Calculated properties

crystal, space group, system, functional, remark, E_vac − E_CBM [eV]
CeSiO₄(110) slab, "I4₁/amd, #141", 9.9 Å film, DFT-r2SCAN, -, 5.90
YTaN₂O(100) slab, "Pnma, #62", 11.4 Å film, optPBE-vdW, -, 3.56
Tl₂ZnF₄(001) slab, "I4/mmm, #139", 20.7 Å film, HISS, -, 1.75
AgPbAsS₃(001) slab, "P2₁/c, #14", 10.8 Å film, vdW-DF-C09, -, 3.75
Cd₂Zn₃S₄Se(100) slab, "Imm2, #44", 7.9 Å film, optPBE-vdW, -, 4.24
K₆AsBi(112̄0) slab, "P6̄m2, #187", 14.9 Å film, HISS, -, 2.41
β-Na₂ThF₆(101̄0) slab, -, 20.7 Å film, r²SCAN+SOC, -, 0.99
YMoN₃(100) slab, "Ama2, #40", 11.2 Å film, DFT-r2SCAN, -, 2.93
CaSnF₆(001) slab, "Fm3̄m, #225", 12.7 Å film, HSE12s, -, 3.52
RbNaZnS₂(100) slab, "C2/c, #15", 10.1 Å film, HISS+SOC, -, 2.92
In₂Ga₄Te₃Se₃, "Cm, #8", "2D slab, 2 layers", rev-vdW-DF2, doubtful, 4.51
ZrSnS4, C2/m, "sheet, 1 layer", DFT (LDA), -, 5.62